{"formula": "the gas-phase dissociation Sn(NMe2)4 → Sn(NMe2)3 + NMe2", "xc": "ωB97M-V//ωB97X-D3(BJ)", "remark": "not checked against measurements", "D_0 [eV]": 2.42}
{"formula": "Ga2 Hf1", "sg": "I41/amd, no. 141", "case": "DFT-r2SCAN optimised crystal structure", "xc": "HSE06 + Boltzmann transport with a constant mean free path", "remark": "the same calculation in r2SCAN missed its lab check; a component's sign depends on the scattering that is assumed", "ordinary low-field Hall coefficient RH for B ∥ a at 295 K (negative for electrons) [×10⁻¹⁰ m³/C]": 0.369, "low-field ordinary RH (295 K, H ∥ c) [×10⁻¹⁰ m³/C]": -0.975, "ordinary Hall coefficient R0 in the weak-field limit at 295 K, averaged over directions (negative for electron-like carriers) [×10⁻¹⁰ m³/C]": -0.079}
{"formula": "gas-phase conversion of YCl3 to Y(SiH3)Cl2 via silylation by SiH4 with release of HCl", "xc": "ωB97X-D3(BJ)", "Y-Si bond length in the first product (bond formed by the reaction) [Å]": 2.86, "Mayer bond order of the new Y-Si bond in the first product": 0.88, "Hirshfeld charge of Y in the first product [e]": 0.83, "d(H–Cl) of the new bond in the second product [Å]": 1.28, "BO_Mayer(H–Cl) of the new bond in product 2": 0.99}
{"formula": "cyclo[CH2CH2CH2CHCHCH] adsorbed on Si-terminated tetragonal MoSi2(112)", "xc": "rev-vdW-DF2", "remark": "this method missed its lab check", "formation energy referenced to gas-phase CH4 and H2 [eV]": 4.30}
{"formula": "electron-induced loss of a singly charged hydrogen cation from gas-phase WHCl2 leaving neutral WCl2 and 2 free electrons", "xc": "PBE0-D3(BJ)//ωB97X-D3(BJ)", "remark": "not checked against measurements; a ground state's spin is unsure", "thermochemical onset at 0 K [eV]": 16.52}
{"formula": "amorphous Al2O3 with 7.2 OH per nm²", "case": "reaction O-H* + MoOF4 → O-MoOF3* + HF at a full inhibitor layer of acetic acid (bound by AcOH + OH* → C2H3O2* + H2O; 5.4 per nm²), less one molecule per cell,, 1.11 nm² cell", "xc": "rev-vdW-DF2//r2SCAN+rVV10", "remark": "not checked against measurements; one patch of a glass that a learned potential made; the reference layer relaxed to a lower form; the slab has a lower form", "ΔETS (vs. separated reactants) [eV]": 0.83, "activation barrier from the adsorbed state [eV]": 1.69, "shift of the transition-state energy by the inhibitor, inhibited less uninhibited surface, each at its best site [eV]": 1.87, "ΔE, separated reactants → adsorbed products [eV]": 0.42, "overall energy change of reaction from isolated reactants to isolated products [eV]": 0.07}
{"formula": "methylated amorphous SiO2 with 2.8 Si-CH3/nm² and 1.4 OH/nm² (model of SiOCH)", "case": "reaction O-H* + AlHMe2 → O-AlMe2* + H2 (AlHMe2 = hydridodimethylaluminium), simulation cell cross-section 1.45 nm²", "xc": "r2SCAN+rVV10", "remark": "not checked against measurements; one patch of a glass that a learned potential made; the slab may have a lower form", "ΔE, separated reactants → adsorbed products [eV]": -2.00, "overall energy change of reaction from isolated reactants to isolated products [eV]": -1.90, "desorption energy E_des of the gas-phase product [eV]": 0.10}
{"formula": "unsupported 8-cation-layer (011) slab cleaved from ferroelectric o-ZrO2 (Pca21)", "case": "Ps along c, 2 × (OH⁻ on the + face, H⁺ on the − face) adsorbed per cell of area 38 Å²", "xc": "one-shot HSE06 on r2SCAN+rVV10 orbitals and geometries", "remark": "not checked against measurements", "parent-crystal ΔE vs. bulk monoclinic (P21/c) [meV per cation]": 62.4}